ZnO (P6_3mc, no. 186), brittle cleavage parallel to the (0001) crystallographic plane, wurtzite structure, with a stepped cut in a cell of 6.48 × 6.48 Å at 60° by PBEsol on rescaled r2SCAN geometries (remark: not checked against measurements; may depend on the slab's thickness) -> relaxed W_sep (two-surface total, lowest-energy r2SCAN geometry found) 2.84 J m⁻²
BP (F-43m, no. 216), brittle cleavage parallel to the (110) crystallographic plane, cut between atomic planes 1.60 Å apart, with B and P outermost on both sides by r2SCAN (remark: not checked against measurements) -> relaxed cleavage energy (sum over both faces, 1×1 cell) 4.16 J m⁻², rigid decohesion energy (sum over both surfaces, no relaxation) 6.02 J m⁻², σ_max of the rigid traction–separation curve 45.7 GPa, crack opening at the maximum of the traction–separation curve 0.6 Å, unrelaxed work of separation per bond broken 2.73 eV
ZrB2 (P6/mmm), cleavage on the (10-10) plane, AlB2-type structure, cut between atomic planes 0.91 Å apart, with B outermost on one side and Zr on the other by PBEsol on rescaled r2SCAN geometries (remark: not checked against measurements; may be of another magnetic state) -> relaxed cleavage energy (sum over both faces, 1×1 cell) 8.43 J m⁻², rigid decohesion energy (sum over both surfaces, no relaxation) 9.44 J m⁻², rigid-block cohesive strength estimated at the separation of maximum traction in r2SCAN 56.8 GPa
InAs (F-43m), cleavage on the (100) plane, cut between atomic planes 1.53 Å apart, with In outermost on one side and As on the other by r2SCAN+rVV10 on r2SCAN geometries (remark: not checked against measurements; the clean faces are a reconstruction, which may need heat to form; may depend on the slab's thickness) -> relaxed cleavage energy (sum over both faces, 1×1 cell) 2.81 J m⁻²
LiF (Fm-3m), cleavage on the (111) plane, cut between atomic planes 1.15 Å apart, with Li outermost on one side and F on the other by r2SCAN+rVV10 on r2SCAN geometries (remark: not checked against measurements; a lower structure may be missing; may depend on the slab's thickness) -> relaxed cleavage energy (sum over both faces, 1×1 cell) 9.68 J m⁻²
HfC (Fm-3m), cleavage on the (110) plane, with a stepped cut in a cell of 4.64 × 6.56 Å by r2SCAN+rVV10 on r2SCAN geometries (remark: not checked against measurements) -> relaxed W_sep (two-surface total, lowest-energy r2SCAN geometry found) 6.43 J m⁻²
TiAl3 (I4/mmm, no. 139), brittle cleavage parallel to the (100) crystallographic plane, D022 structure, cut between atomic planes 1.91 Å apart, with Ti and Al outermost on both sides by PBEsol on rescaled r2SCAN geometries (remark: not checked against measurements; may be of another magnetic state) -> relaxed cleavage energy (sum over both faces, 1×1 cell) 3.98 J m⁻², rigid decohesion energy (sum over both surfaces, no relaxation) 4.00 J m⁻², rigid-block cohesive strength estimated at the separation of maximum traction in r2SCAN 24.6 GPa
HfS2 (P-3m1, no. 164), brittle cleavage parallel to the (10-10) crystallographic plane, 1T polytype, with a stepped cut in a cell of 3.63 × 11.75 Å by optB88-vdW on rescaled r2SCAN+rVV10 geometries (remark: not checked against measurements; may depend on the slab's thickness) -> relaxed work of separation (both faces together, for the lowest structure found in r2SCAN+rVV10) 1.514 J/m²
Cu3Pd (Pm-3m, no. 221), brittle cleavage parallel to the (100) crystallographic plane, L12 structure, cut between atomic planes 1.84 Å apart, with Cu outermost on one side and Cu and Pd on the other by r2SCAN (remark: not checked against measurements) -> relaxed cleavage energy (sum over both faces, 1×1 cell) 3.47 J m⁻², rigid decohesion energy (sum over both surfaces, no relaxation) 3.53 J m⁻², σ_max of the rigid traction–separation curve 23.5 GPa, crack opening at the maximum of the traction–separation curve 0.6 Å, unrelaxed work of separation per bond broken 0.37 eV
BeO (P63mc), cleavage on the (0001) plane, wurtzite structure, cut between atomic planes 1.65 Å apart, with Be outermost on one side and O on the other by HSE06 on r2SCAN geometries (remark: not checked against measurements; may depend on the slab's thickness; may be of another magnetic state) -> relaxed cleavage energy (sum over both faces, 1×1 cell) 9.39 J m⁻²
TiO2 (I4_1/amd, no. 141), brittle cleavage parallel to the (110) crystallographic plane, anatase structure, cut between atomic planes 1.34 Å apart, with Ti and O outermost on both sides by r2SCAN+rVV10 on r2SCAN geometries (remark: not checked against measurements; may depend on the slab's thickness; the clean faces are a reconstruction, which may need heat to form) -> relaxed cleavage energy (sum over both faces, 1×1 cell) 2.73 J m⁻²
ZrO2 (P4_2/nmc, no. 137), brittle cleavage parallel to the (101) crystallographic plane, tetragonal structure, cut between atomic planes 1.17 Å apart, with O outermost on both sides by r2SCAN+rVV10 on r2SCAN geometries (remark: not checked against measurements) -> relaxed cleavage energy (sum over both faces, 1×1 cell) 2.97 J m⁻², rigid decohesion energy (sum over both surfaces, no relaxation) 3.22 J m⁻², rigid-block cohesive strength estimated at the separation of maximum traction in r2SCAN 26.2 GPa
Pt2Si (I4/mmm, no. 139), brittle cleavage parallel to the (001) crystallographic plane, cut between atomic planes 1.49 Å apart, with Si outermost on one side and Pt on the other by PBEsol on rescaled r2SCAN geometries (remark: not checked against measurements) -> relaxed cleavage energy (sum over both faces, 1×1 cell) 4.02 J m⁻², rigid decohesion energy (sum over both surfaces, no relaxation) 4.17 J m⁻², rigid-block cohesive strength estimated at the separation of maximum traction in r2SCAN 28.4 GPa
ZrN (Fm-3m), cleavage on the (110) plane, cut between atomic planes 1.62 Å apart, with Zr and N outermost on both sides by RPBE on rescaled r2SCAN geometries (remark: not checked against measurements) -> relaxed cleavage energy (sum over both faces, 1×1 cell) 4.70 J m⁻², rigid decohesion energy (sum over both surfaces, no relaxation) 5.16 J m⁻², rigid-block cohesive strength estimated at the separation of maximum traction in r2SCAN 35.4 GPa
CoSi (P2_13, no. 198), brittle cleavage parallel to the (100) crystallographic plane, B20 structure, cut between atomic planes 1.28 Å apart, with Co and Si outermost on both sides by RPBE on rescaled r2SCAN geometries (remark: not checked against measurements; may be of another magnetic state) -> relaxed cleavage energy (sum over both faces, 1×1 cell) 3.53 J m⁻², rigid decohesion energy (sum over both surfaces, no relaxation) 3.75 J m⁻², rigid-block cohesive strength estimated at the separation of maximum traction in r2SCAN 29.9 GPa
RuO2 (P4_2/mnm, no. 136), brittle cleavage parallel to the (101) crystallographic plane, rutile-type structure, cut between atomic planes 0.99 Å apart, with O outermost on both sides by RPBE on rescaled r2SCAN geometries (remark: not checked against measurements) -> relaxed cleavage energy (sum over both faces, 1×1 cell) 1.921 J m⁻²